Compound & Symmetry & System & Theory & Remark & Result \\
\hline
(110)-oriented intermetallic RuRhAl$_2$ surface & Fm$\bar{3}$m & 10.5 Å thin film & DFT-LDA & - & electron work function 5.00 eV \\
Mg2C3 & Pnnm & (100) surface, 10.5 Å film & HSE & - & E$_{surf}$ 1.43 J/m² \\
Hf$_2$S$_5$TaTe & P1 & - & r²SCAN+D3(BJ) & - & a-axis lattice constant 3.581 angstrom; lattice parameter b 6.182 angstrom; cell length c 9.489 angstrom \\
(100)-oriented intermetallic LaRhSn$_3$ surface & I4mm & 4.7 Å thin film & r²SCAN & - & E$_{surf}$ 0.84 J/m² \\
BrF$_2$IRb$_2$ & Cmcm & - & SevenNet-l3i5 (machine-learned potential) & - & Hill shear modulus 6.03 GPa; VRH-averaged elastic modulus E 16.30 GPa; highest phonon frequency at q = 0 for the cell used in the calculation 269.1 cm-1; RbIF–RbBrF mixing energy (I4/mmm endmembers as reference) -12.51 meV/atom; ν$_{VRH}$ 0.350; longitudinal wave velocity of the polycrystalline aggregate 2.596 km/s \\
InAlSe2 & P-1 & (010) surface, 5.0 Å film & TM & - & E$_{vac}$ − E$_{VBM}$ 5.23 eV \\
tantalum niobium carbide (TaNb$_4$C$_5$) & R$\bar{3}$m & neutral Nb vacancy defect (Vac$_{\mathrm{Nb}}$) (site 1 of 2), 40-site supercell & GGA-PBEsol & - & density of states N(E) averaged over approximately E$_F$ ± 0.4 eV 0.322 states/eV per atom \\
B$_5$In$_2$N$_7$ & Cm & - & revPBE0 & - & calculated largest E$_g$ near the Fermi energy 2.435 eV; calculated E$_{LUMO}$ − E$_{HOMO}$ 2.435 eV \\
(111)-oriented L12 Rh$_3$Ti surface & - & 11.0 Å thin film & r²SCAN & - & E$_{surf}$ 2.33 J/m² \\
ScIrO4 & P21/c & - & HSE & - & calculated E$_g$ 0.00 eV \\
CS$_3$Te$_3$Y$_8$ & R$\bar{3}$m & - & DFT-LDA & - & density of states N(E) averaged over approximately E$_F$ ± 0.4 eV 0.465 states/eV per atom \\
IrSbTe & P2$_1$3 & Si-on-Sb substitution (Si$_{\mathrm{Sb}}$), 1 in every 8 substituted & HSE & - & calculated largest E$_g$ near the Fermi energy 1.145 eV; calculated E$_{LUMO}$ − E$_{HOMO}$ 0.000 eV \\
Y2TaPt9 & P4/mmm & neutral Pt vacancy (site 2 of 4), 24-atom cell, from the pure elements & r²SCAN+SOC & doubtful: it includes the strain energy of another functional's geometry & defect formation enthalpy ΔH$_f$ 1.41 eV \\
intermetallic MgCu$_2$Zn$_{10}$ & P$\bar{1}$ & neutral antisite Mg on the Cu sublattice (Mg$_{\mathrm{Cu}}$), 26 atoms per supercell, pure elements as reference & HSE & doubtful: it includes the strain energy of another functional's geometry & defect formation enthalpy ΔH$_f$ 1.00 eV \\
(110)-oriented intermetallic YSc$_4$ surface & I4/mmm & 7.0 Å thin film & rMS-RPBEl & - & electron work function 2.67 eV \\
AgCoCl3 & Cmc21 & sheet, 1 layer & HSE06+D3 & not the ground state & E$_{vac}$ − E$_{VBM}$ 7.57 eV \\